Simulation summary

Within PET-OMat-S (machine-learned potential), Ba1 Ge1 Ni1 (space group P4/nmm) is found to have a lowest optical-branch frequency at the BZ center (negative for an imaginary mode) of 20.26 cm^-1.
K2TlAsCl6 (space group R3) was studied in DD-r²SCANH, where its calculated widest band gap in the vicinity of the Fermi level equals 3.808 eV and its calculated energy of the lowest unoccupied state relative to the highest occupied state equals 3.808 eV.
Within LDA, the P<sub>Se</sub> defect in Ag3 N1 O3 Se1 (space group R3c) (1 out of 4) (remark: doubtful) is found to have a total magnetic moment per cell of 0.000 μB and a largest atomic spin magnetic moment of 0.000 μB.
An atomically thin sheet of Bi1 I2 O2 Y1 (space group P4mm) (3L) was studied in LDA (remark: doubtful), where its electron affinity χ equals 5.1 eV.
The Sb<sub>Bi</sub><sup>×</sup> defect (site 1 of 3) in Bi3 Sb1 Se3 Te3 (space group Cm) (supercell of 30 atoms) was studied in r²SCAN+D3(BJ), where its mean radial shift ⟨Δr⟩ of the defect's first neighbours (negative if inward) equals -0.035 Å and its largest displacement magnitude among host-lattice atoms equals 0.066 Å.
The Va<sub>Se</sub><sup>×</sup> defect (site 1 of 3) in ordered ZnSe<sub>0.5</sub>Te<sub>0.5</sub> (space group Cm) (36-atom cell, chemical potentials of the pure elements) was studied in PBEsol+D3(BJ) (remark: doubtful: it includes the strain energy of another functional's geometry), where its E<sub>f</sub> equals 3.6 eV.
the calcium metatantalate (010) surface (space group C2/m) (film thickness 7.6 Å) was studied in mBEEF, where its ionization potential equals 6.9 eV.
Within r²SCAN+SOC, La5 Mg6 Sr1 (space group Immm) (remark: doubtful: it includes the strain energy of another functional's geometry) is found to have a ΔE<sub>f</sub> of -0.1 eV per atom.
Within r²SCAN+rVV10, Ca1 Ru1 Y2 (space group P4/mmm) is found to have a mean atomic volume of 28 Å³ per atom.
the Be1 Se2 Zn1 (010) surface (space group Pmn2<sub>1</sub>) (film thickness 7.6 Å) was studied in HSE06, where its surface energy equals 0.4 J/m^2.
Within HSE06, the Ir1 V3 Zr2 (10-10) surface (space group P6<sub>3</sub>/mmc) (film thickness 4.4 Å) is found to have a calculated band gap E<sub>g</sub> of 0.0 eV.
Within HSE06, the La1 P2 Rh2 (100) surface (space group I4/mmm) (film thickness 6.2 Å) is found to have a mean density of states in a window of roughly ±0.2 eV centred on E<sub>F</sub> of 0.465 states/eV per atom.
The Va<sub>Sr</sub><sup>×</sup> defect in Ca2 O6 Sr1 Te1 (space group R-3) (40-atom cell, chemical potentials of the pure elements) was studied in PET-OMat-S (machine-learned potential), where its E<sub>f</sub> equals 7.3 eV.
the Hf2 Ru1 Zn1 (110) surface (space group P4/mmm) (film thickness 11.4 Å) was studied in HSE06, where its calculated band gap E<sub>g</sub> equals 0.0 eV.
the Br2 Cl2 Cs2 Pb1 (100) surface (space group I4/mmm) (film thickness 8.4 Å) was studied in PBEsol, where its surface energy equals 0.1 J/m^2.
the Ge1 Hf1 O3 (11-20) surface (space group R3m) (film thickness 11.5 Å) was studied in WC, where its calculated band gap E<sub>g</sub> equals 3.0 eV.
The Cu<sub>Co</sub> defect in Cl2 Co1 O2 Sr2 (space group I4/mmm) (1 out of 5) was studied in PBEsol (remark: doubtful: two programs disagree under PBEsol), where its mean density of states in a window of roughly ±0.4 eV centred on E<sub>F</sub> equals 0.354 states/eV per atom.
Within PBEsol, the anticotunnite lithium sulphide (010) surface (film thickness 9.4 Å) is found to have an electron affinity χ of 1.9 eV.
Within LDA, the Va<sub>Ge</sub><sup>×</sup> defect (site 4 of 4) in ordered Ge<sub>0.6</sub>Si<sub>0.4</sub> (space group I-4m2) (supercell size: 30 atoms, chemical potential limit: Ge-rich) (remark: doubtful: it includes the strain energy of another functional's geometry) is found to have an E<sub>f</sub> of 3.6 eV.
Within r²SCAN+SOC, the Mo8 Nb1 W3 (010) surface (space group Cmmm) (film thickness 4.7 Å) is found to have a workfunction of 4.0 eV.
Within r2SCAN, VW7Mo4Pd4 (space group I4mm) is found to have a density of 14.49 g/cm³, a mean NN distance of 2.698 Å, an a of 4.507 Å, a c of 24.23 Å, a V–neighbour distance averaged over the 14 closest atoms of 2.913 Å and a W–neighbour distance averaged over the 14 closest atoms of 2.898 Å.
The Va<sub>Si</sub><sup>×</sup> defect (next to 3 Ge and 1 Si) in Ge8 Si3 Sn1 (space group Cm) (24-atom cell, chemical potentials of the pure elements) was studied in HSE06 (remark: doubtful: it includes the strain energy of another functional's geometry), where its E<sub>f</sub> equals 2.1 eV.
Fe1 Mn2 Ni2 Pd1 (space group P4mm) was studied in PBEsol, where its mean atomic volume equals 12 Å³ per atom.
Fe6 Ge6 U1 (space group P6/mmm) was studied in HSE06, where its mean density of states in a window of roughly ±0.4 eV centred on E<sub>F</sub> equals 0.307 states/eV per atom, its spin polarization P close to the Fermi level equals -8.18 % and its largest atomic spin magnetic moment equals 2.932 μB.